Q: What does RPBE//rev-vdW-DF2 give for CH3CH2I* → CH3CHI* + H* on Mo(110) precovered with 10.7 CO/nm² (slab cell with a surface area of 1.12 nm²) (remark: the layer rearranges into a higher form than its reference, and a lower one may exist; an adsorbed state may be short-lived)?
A: The transition-state energy relative to the separately adsorbed products is 0.58 eV.

Task: estimate the rev-vdW-DF2 result for SiH2I2* ⟶ SiHI2* + H* on a 8.9 nm⁻² Cl-precovered, Si-terminated IrSi(011) surface (b < a < c) (slab cell with a surface area of 1.57 nm²) (remark: this method missed its lab check on clean surfaces' barriers; only an estimate, as no saddle converged).
Answer: transition-state energy relative to the separately adsorbed products 2.12 eV and apparent activation barrier, referenced to the gas-phase reactant 0.49 eV

Q: What does r2SCAN+rVV10//rev-vdW-DF2 give for the elementary step SiH2Cl2* → SiHCl2* + H* on CoSi(100) (Co/Si termination, CH2CHCH2 precoverage 3.4 nm⁻²) (slab cell with a surface area of 1.17 nm²) (remark: the same calculation in rev-vdW-DF2 missed its lab check on clean surfaces' barriers; the layer rearranges into a higher form than its reference, and a lower one may exist; the slab's lower magnetic state isn't used)?
A: The transition-state energy relative to the separately adsorbed products is 0.41 eV, the apparent activation barrier, referenced to the gas-phase reactant is -1.13 eV and the ΔΔE_TS (covered − clean, each vs. gas phase) is 0.41 eV.

Task: estimate the RPBE//rev-vdW-DF2 result for the reaction Si3H8* → SiH3SiHSiH3* + H* on Si-terminated tetragonal MoSi2(112) precovered with 6.5 Br per nm² (1.24 nm² cell) (remark: the surface itself rearranges; the layer rearranges into a higher form than its reference, and a lower one may exist; the layer has a lower arrangement that the search missed).
Answer: transition-state energy relative to the separately adsorbed products 1.29 eV

Task: estimate the RPBE//rev-vdW-DF2 result for CH3CH2OH* → CH3CH2O* + H* on Ru(0001) precovered with 2.0 CH2CHCHCH2/nm² (slab cell with a surface area of 1.02 nm²).
Answer: transition-state energy relative to the separately adsorbed products 1.17 eV

Task: estimate the optB88-vdW//rev-vdW-DF2 result for HCOOH* → COOH* + H* on Rh(211) precovered with 9.4 CO/nm² (slab cell with a surface area of 1.07 nm²) (remark: the same calculation in rev-vdW-DF2 missed its lab check on clean surfaces' barriers; the layer rearranges into a higher form than its reference, and a lower one may exist; the barrier may be too high, as the path starts above the reactants' lowest state).
Answer: transition-state energy relative to the separately adsorbed products 0.75 eV

Task: estimate the RPBE//rev-vdW-DF2 result for the CHNH* → CH* + NH* step on a mixed Al/Ni-terminated NiAl(110) slab carrying 5.3 co-adsorbed Al(CH3) per nm² (slab cell with a surface area of 0.94 nm²) (remark: an adsorbed state may be short-lived).
Answer: transition-state energy relative to the separately adsorbed products 1.32 eV